HSE06 predicts that a Zr substitutional on Nb (site 1 of 3) in trigonal Nb3V2C2N3 (P3m1) (1 in every 12 substituted) has a substitutional energy of 0.72 eV.
PBEsol predicts that a Sc substitutional on Nb (site 1 of 2) in triclinic BiNbO4 (P-1) (1 in every 4 substituted) has a substitutional energy of 1.55 eV.
PBEsol gives a Cu substitutional on Ru in cubic Nb6RuAu (Pm-3) (1 in every 4 substituted) a substitutional energy of 1.29 eV.
r2SCAN gives Cd substituting for Al (next to 8 Al, 2 Cu and 2 Ti) in TiAgCuAl9 (P4mm) (1 in 36) a substitutional energy of 0.55 eV.
optB88-vdW gives In substituting for Al (site 1 of 6) in Al2AsSb (Pm) (1 in 12) (remark: doubtful: it includes the strain energy of another functional's geometry) a substitutional energy of 0.69 eV.
PBEsol predicts that an In substitutional on Cd (site 2 of 3) in monoclinic ordered Cd0.6Zn0.4S (Cm) (1 in every 9 substituted) has a substitutional energy of 0.90 eV.
MACE-MPA-0 (machine-learned potential) predicts that a Sc substitutional on La in hexagonal LaAu5 (P6/mmm) (1 in every 6 substituted) has a substitutional energy of 1.05 eV.
HSE06 predicts that a Bi substitutional on Sb (4-fold site) in tetragonal BaPd2Sb2 (P4/nmm) (1 in every 12 substituted) has a substitutional energy of 0.29 eV.
r2SCAN+D3(BJ) predicts that K substituting for Ba (10-fold site) in Ba3VO5 (I4/mcm) (1 in 12) has a substitutional energy of 1.37 eV.
TM gives a Re substitutional on W in tetragonal Ta3W2 (I4/mmm) (1 in every 10 substituted) (remark: doubtful: it includes the strain energy of another functional's geometry) a substitutional energy of -0.84 eV.
HSE06 predicts that a Cd substitutional on In (6-fold site) in hexagonal In7Sn3 (P6_3mc) (1 in every 28 substituted) has a substitutional energy of 0.07 eV.
r2SCAN gives an As substitutional on Sn in cubic Rh6SnSb (Fm-3m) (1 in every 4 substituted) a substitutional energy of 0.25 eV.